First-principles data

At the LAK on r²SCAN geometries level, an In atom (bonded to 6 O; to 5 O without the defect; 2.65 Å from the defect) at interstitial H (charge -1; as a hydroxyl; nearest metals Zn at 2.5 Å, Ga at 2.5 Å, Zn at 2.5 Å, In at 2.6 Å and In at 2.8 Å) in amorphous In-Ga-Zn oxide (In:Ga:Zn = 3:1:1) (remark: such values missed their lab check, which had only other elements; a learned potential made the glass; it may ionize in a larger cell; metals trap two of the electrons, and in HSE06 such forms are almost never as stable as charge +1; includes a lasting rearrangement of the glass; the sign means little, as η is near 1) shows a nuclear quadrupole interaction constant C_Q(¹¹⁵In) of -188 MHz. At the HSE06 hybrid DFT level, interstitial Fe in monoclinic HfO2 (P21/c) (charge 0, spin 1, about C1 symmetry, nucleus: O with 3 Hf at 2.06 to 2.18 Å, 2.52 Å from the atom with the most spin) shows an oxygen-17 hyperfine interaction tensor eigenvalue closest to zero of -8.19 MHz, a ¹⁷O principal hyperfine coupling constant (middle by magnitude) of -8.32 MHz, a principal component of A(¹⁷O) with the largest absolute value of -15.7 MHz and a core correction A1c to the ¹⁷O Fermi-contact hyperfine coupling of 1.38 MHz. At the r2SCAN meta-GGA level, interstitial hydrogen in amorphous indium gallium tin oxide (In:Ga:Sn = 4:1:1) (hydrogen forming a hydroxyl on oxygen bound to Ga, Sn and In at 2.03, 2.31 and 2.35 Å, closest other O 1.4 Å from H, charge state +1) (remark: a learned potential made the glass; this method's wavenumbers just missed their lab check) shows an O-H stretching frequency in the harmonic approximation of 2174 1/cm, an O–H bond distance of 1.049 Å and a QTAIM charge of H of 0.63 e. According to HSE06 hybrid DFT, an O vacancy near the interface of amorphous SiO2 on amorphous InGaZnO4 (4.1 Å into the amorphous SiO2 from interface 1, at a site bonded to 2 Si) (remark: one site in one model; one charge is only metastable; not converged with the cell's size; this method missed its lab check; includes rebonding) has a vertical defect level above the valence band edge of amorphous InGaZnO4, charge state +1 to +2 of 0.42 eV, a lattice relaxation energy following the vertical +1 → +2 transition of 2.92 eV and a ΔQ between the relaxed geometries of charge states +2 and +1 of 8.7 amu^½ Å.